compound & space group & system & method & remark & result \\
\hline
monoclinic HfO2 & P21/c & Br on O's site, charge +2, spin 1/2, on the O site with 3 Hf at a mean 2.08 Å, about C1 symmetry, nucleus: Br with 2 O at 2.34 to 2.55 Å and 4 Hf at 2.52 to 3.00 Å, part of the defect, 2.34 Å from the atom with the most spin & DD-PBE0 on HSE06 geometries & this charge is never the stable one & e²qQ/h of ⁷⁹Br 235 MHz; Voronoi spin population of the atom 0.293 electrons \\
Ti-doped Zn₂SnO₄ (P₄₁₂₂) with 3.12% of the Zn sites substituted (7.7×10²⁰ cm⁻³) & - & periodic supercell, dopant charge state q = 0, site next to 6 O, undoped r2SCAN cell parameters, SOC not included & LAK on r2SCAN geometries & the same calculation in HSE06 missed its lab check & Fermi energy measured from the top of the valence band 3.221 eV; shift of the absorption edge to higher energy 0.950 eV; optical effective mass of electrons m*_opt 0.410 mₑ; intraband plasma frequency 1.61 eV \\
sapphire (alumina) & - & Ge on the Al site, spin state with total moment 1 μB for defect charge 0 and 0 μB for defect charge -1 & HISS & one charge is never the lowest (negative U); such values missed their lab check & Franck–Condon shift dFC in charge state 0, from the geometry of charge state -1 1.80 eV; Huang–Rhys factor for lattice relaxation after the charge-state change -1 → 0, evaluated in charge state 0 30; effective vibrational quantum ħΩ at charge 0 along the generalized coordinate Q between charge states 0 and -1 53 meV; Franck–Condon shift dFC in charge state -1, from the geometry of charge state 0 1.96 eV; Huang–Rhys factor for lattice relaxation after the charge-state change 0 → -1, evaluated in charge state -1 34; effective vibrational quantum ħΩ at charge -1 along the generalized coordinate Q between charge states 0 and -1 52 meV \\
substitutional oxygen pair on neighboring Se sites in opposite sublayers of substrate-free monolayer MoSe₂ (2H phase) & - & - & dielectric-dependent range-separated hybrid r2SCAN & a charge is only barely stable & lowest-energy charge state for a mid-gap Fermi level 0.00 e; highest thermodynamically stable charge state 0.00 e; most negative thermodynamically stable charge -1 e \\
outward diffusion of O at the ferromagnetic Ni(111) surface & - & the most weakly bound atom of an adsorbed layer of 4.2 O atoms/nm² (2 per cell), with the others left on the surface, from its most stable site 2.15 to 4.3 Å deep to that up to 2.15 Å deep & rev-vdW-DF2 & not checked against measurements; not the effective barrier, as the route passes a lower minimum that would trap the atom & energy of the saddle point relative to the starting site, without zero-point energy 1.07 eV \\
amorphous multicomponent oxide with In, Ga and Zn cations in a mole ratio of 1:1:2 & - & O atom (bonded to 2 Ga and 1 Zn; 3.81 Å from the defect) at an O vacancy holding one H (charge +1; as H on metal; the missing O was bonded to 1 In and 2 Zn; nearest metals Zn at 1.9 Å, Zn at 1.9 Å, In at 2.8 Å, Ga at 3.2 Å and Ga at 3.4 Å) & LAK on r2SCAN geometries & such values missed their lab check; a learned potential made the glass & nuclear quadrupole coupling constant C_Q of ¹⁷O 5.19 MHz \\
the aqueous cleavage of the Si-O bond of Si(OH)3-OB(OH)3⁻ (a cluster model of borosilicate glass) by HF with H3PO4 & - & 3 further explicit waters, etchant at 1 mol/L, its parts already together, an alternative to the lowest path found, associative path & ωB97M-V/SMD//B3LYP-D4 & this method missed its lab check & Gibbs free energy of activation ΔG‡ at 25 °C for the greatest climb from the reactants or any previously reached minimum 55.0 kJ/mol \\
gas-phase ion-pair formation e⁻ + CoCp(py) → Co(py)⁺ + Cp⁻ + e⁻ & - & py: pyridine & B2GP-PLYP-D3(BJ)//ωB97X-D3(BJ) & not checked against measurements & thermodynamic threshold energy at 0 K 7.33 eV \\
SiHCl₃* → SiHCl₂* + Cl* on CsCl-type RuSi(110), Ru/Si termination, 2.1 C(CH2)3 per nm² precoverage & - & 0.97 nm² cell, tmm: trimethylenemethane & RPBE//rev-vdW-DF2 & it may split as it lands; the reactant is unbound in this method, so this means little & Ea from the adsorbed reactant 1.09 eV \\
reaction Cu(P(CH3)3)(Cp)* → Cu(Cp)* + P(CH3)3* on Al/Cu-terminated θ-CuAl2(101) & - & - & RPBE//rev-vdW-DF2 & a bond is so stretched that an adsorbate may be little more than its pieces & Ea from the adsorbed reactant 0.56 eV \\
a single C adatom on bare NiAl(110) & - & - & r2SCAN+rVV10 & this method missed its lab check on barriers & lowest-barrier direction's hop activation energy 1.880 eV \\
cobalt & P6₃/mmc & freestanding 0.79 nm (0001) film, 4 layers of atoms, upper face decorated with ordered oxygen adatoms (9.6 nm⁻²), J ∥ [11̄00], T = 300 K & RPBE on rescaled PBEsol geometries & not checked against measurements & ballistic conductance per unit width 9.04 G₀/nm; conductance per unit cross-section in the ballistic limit 0.862 ×10¹⁵ S/m²; (G_bal/A)/(G_bal/A)_bulk 0.833; electrical conductivity normalized to the bulk value for the same constant relaxation time 0.584; ratio of majority-spin to total ballistic conductance 36 % \\
gaseous In(EtCp)Me2 & - & name: (ethylcyclopentadienyl)dimethylindium & G0W0@ωB97X-D3(BJ)//ωB97X-D3(BJ) & - & EB of occupied level 1 (numbered from the HOMO, degenerate levels grouped) 7.9 eV \\
sinoite (disilicon dinitride oxide) & - & W on the Si site & HSE06 & a charge may not be stable; a further charge may be stable; the carriers may be the host's own & minimum stable charge q_min -4 e \\
bare Cu(111) & - & surface Cu atom (bonded to 9 Cu, and to I of the adsorbate; level with the adsorbate-free surface's top heavy atom; one of 8 alike) beside reacted InI3 (split into In (on Cu) and 3 × I (on Cu)), coverage 1.14 per nm² & r2SCAN+rVV10 & other products may be lower & min. Cu-Cu bond distance 2.48 Å; maximum Cu–Cu bond length 2.56 Å; length of the Cu-I bond to the adsorbed species 2.70 Å \\
β-Si₃N₄(0001) surface with 6.0 NH₂ and 6.0 NH groups per nm² & - & O atom (in a molecule with no bond to the surface; bonded to C and Si; one of 4 alike) of intact adsorbed Si(OEt)4, 0.67 nm⁻² coverage & r2SCAN on r2SCAN+rVV10 geometries & - & Bader charge on O in the ground state -1.40 e; O Bader charge (core-hole state, incl. hole charge) -0.78 e; adsorbate Bader electron gain in the core-hole state (overstates charge transfer) 0.05; peak-to-peak variation of the initial-state oxygen 1s shift among like atoms 0.21 eV \\
Zr(cyclo[C(CH2)CHCHCHCH])(MeCp) adsorbed on Si-terminated ZrSi2(021) (axes c < a < b) & - & - & rev-vdW-DF2 & - & net Bader charge of the adsorbate 0.01 e; adsorbate-induced work function change, one adsorbate per 1.53 nm² -1.24 eV; ω_max of the adsorbate (harmonic) 3173 cm⁻¹ \\
clean (100) surface of TiN & - & reaction WF6 → WF5* + F* (dissociative adsorption), 1.16 nm² supercell & r2SCAN+rVV10 & its electronic state is in doubt & Bader charge of reacting Ti (TS) 1.90 e; Bader charge of reacting N (TS) -1.76 e; Bader charge of reacting W (TS) 2.53 e; Bader charge of reacting F (TS) -0.73 e \\
t-ZrO₂ (110) slab in vacuum (P42/nmc, 2 cation layers) & - & indices referred to a 3.6 × 3.6 × 5.2 Å cell, in-plane lattice parameters optimized, as-cut areas used, clean surfaces & one-shot HSE06 on r2SCAN+rVV10 orbitals and geometries & not checked against measurements; the film left that phase as it relaxed, and what it became depends on the search & slab energy in excess of the bulk crystal divided by the total area of both surfaces 0.565 J/m^2; energy with respect to the bulk monoclinic (P21/c) phase 563.5 meV per cation \\
ZB indium phosphide & - & Ni on the In site, lowest formation energy configuration for each q & HSE06 & - & V_rel (q = 0) -18.5 Å³; dE_f/dε for biaxial strain in the (001) plane, tension positive, q = 0 74 meV/%; strain derivative of the defect formation energy under uniaxial tension along [110], charge state 0 37 meV/% \\
non-crystalline Ga₂O₃ & - & O atom (bonded to 3 Ga; 2.72 Å from the defect) at an O vacancy (charge 0; the missing O was bonded to 2 Ga; nearest metals Ga at 1.4 Å, Ga at 1.6 Å, Ga at 2.7 Å, Ga at 3.6 Å and Ga at 3.6 Å) & r2SCAN & such values missed their lab check; a learned potential made the glass & nuclear quadrupole coupling constant C_Q of ¹⁷O 4.04 MHz; asymmetry parameter η of the electric field gradient tensor 0.62 \\
hydroxylated wurtzite ZnO(0001), with 5.6 bridging OH per nm² & - & ordered monolayer of the aminosilane C16H37NSi (O-H* + R-SiMe2(NMe2) → O-SiMe2R* + HNMe2, R = dodecyl) & BEEF-vdW on rev-vdW-DF2 geometries & this kind of calculation missed its lab check; the polar slab has an unscreened field & energetically most favourable coverage on a per-molecule basis, of 2.22 and 2.77 2.77 molecules/nm² \\
the reaction SiH3OCH(CH3)2* → SiH2OCH(CH3)2* + H* on Si/Ti-terminated Ti5Si3(0001) & - & - & harmonic transition-state theory on optB88-vdW//rev-vdW-DF2 & the same calculation in rev-vdW-DF2 missed its lab check on barriers; the program warned about an electronic state; the saddle has no imaginary mode on a rigid slab; the barrier may be too low, as DFT didn't follow the whole path; it probably has a faster way to split; the saddle is mainly another motion than the bond's breaking & log10 of the forward rate constant in s⁻¹ at 200 °C 9.3; log10 of the forward rate constant in s⁻¹ at 300 °C 9.9; log10 of the forward rate constant in s⁻¹ at 400 °C 10.4; log10 of the reverse rate coefficient in s⁻¹ per surface site at 300 °C, for unit coverages of the reacting species 0.8 \\
amorphous Ga-Zn mixed oxide with a molar Ga-to-Zn ratio of 1:5 & - & Zn atom (bonded to 3 O; to 4 O without the defect; 2.11 Å from the defect) at an O vacancy (charge 0; the missing O was bonded to 2 Ga and 1 Zn; nearest metals Ga at 1.5 Å, Ga at 1.5 Å, Zn at 2.1 Å, Zn at 3.0 Å and Zn at 3.4 Å) & r2SCAN & such values missed their lab check; a learned potential made the glass & C_Q (e²qQ/h) of ⁶⁷Zn 39.8 MHz; asymmetry parameter η of the electric field gradient tensor 0.44 \\
aluminum phosphide & F4̄3m & Al-site Cu at the 30° P-core Shockley partial, Burgers vector 1/6⟨112⟩, line along ⟨110⟩, glide plane (111), core structure: glide set, with its core atoms paired along the line, one defect per 15.5 Å of line & r2SCAN & this method missed its lab check in Si; includes the potential of a charged line, which depends on the cell & dislocation binding energy of the defect with charge -2, positive if attractive 0.77 eV \\
zinc sulfide & F4̄3m & stretched along [111], otherwise unconstrained & r2SCAN & - & true stress at 1% elongation 1.26 GPa; true stress at 2.5% elongation 3.10 GPa; true stress at 5% elongation 6.05 GPa; true stress at 7.5% elongation 8.81 GPa; true stress at 10% elongation 11.2 GPa; true stress at 12.5% elongation 12.7 GPa \\
an extra Cl atom in amorphous TaC & - & in one cell, at the most stable site, with nearby atoms Ta 2.57, Ta 2.57, Ta 2.60, Ta 2.61, C 2.84, C 2.90 Å away, without zero-point energy & RPBE on rescaled r2SCAN geometries & not checked against measurements; the glass itself settled at a site, which makes this unsure; a most stable site has a host atom moved to another place, and a lower one may have been missed; a learned potential made the glass & ΔE_sol per atom from Cl₂(g) at the lowest-energy site -0.09 eV \\
Cu/ML-WSe₂ (single adatom) at 1.5% biaxial tension & - & - & transition-state theory on HSE06//r2SCAN+rVV10 with r2SCAN+rVV10's prefactor & the same calculation in r2SCAN+rVV10 missed its lab check on barriers; only a scale, as the barrier is under 3 kT & k_hop per path along the easiest direction (T = 250 °C) 3.8e+11 s⁻¹; k_hop per path along the easiest direction (T = 400 °C) 6.8e+11 s⁻¹ \\
bond-breaking step IrCl(CO)₃* → Ir(CO)₃* + chlorine adatom on iridium (111) with a preadsorbed NH density of 5.8 nm⁻² & - & supercell area of 1.03 nm² & optB88-vdW//rev-vdW-DF2 & the same calculation in rev-vdW-DF2 missed its lab check on clean surfaces' barriers; the saddle has no imaginary mode on a rigid slab & transition-state energy referenced to the vapor-phase reactant -2.39 eV; ΔEa,app (covered − clean), with gas-phase reference states 0.69 eV \\
alpha-quartz silica & - & complex formed by Mg on the Si site and Cu at an interstitial site, charge +2, spin 3/2, about C1 symmetry, nucleus: Mg with 4 O at 1.91 to 1.95 Å, part of the defect, 1.95 Å from the atom with the most spin & HSE06 & the isotropic part lacks core polarization & isotropic hyperfine constant a(²⁵Mg) 2.74 MHz; axial component b of the ²⁵Mg hyperfine tensor (A∥ = A_iso + 2b) 0.06 MHz \\
gaseous RuF2(CO) & - & name: carbonyldifluororuthenium & G0W0@ωB97X-D3(BJ)//ωB97X-D3(BJ) & not checked against measurements & EB of occupied level 13 (numbered from the HOMO, degenerate levels grouped) 15.9 eV; EB of occupied level 14 (numbered from the HOMO, degenerate levels grouped) 17.0 eV; EB of occupied level 15 (numbered from the HOMO, degenerate levels grouped) 17.1 eV; EB of occupied level 16 (numbered from the HOMO, degenerate levels grouped) 20.0 eV; EB of occupied level 17 (numbered from the HOMO, degenerate levels grouped) 34.7 eV; EB of occupied level 18 (numbered from the HOMO, degenerate levels grouped) 35.8 eV \\
Zn2SnO4 & P4122 & interstitial W & HSE06 & the guest may have taken a host atom's site; this charge state isn't settled & nearest-neighbour W–O distance, charge state +6 1.81 Å; nearest-neighbour W–O distance, charge state +5 1.88 Å; nearest-neighbour W–O distance, charge state +4 1.95 Å \\